Formula & Space group & Method & Largest spin moment on one atom [μB] \\
\hline
FeCuC5N6O & I4mm & r2SCAN+rVV10 & 0.731 \\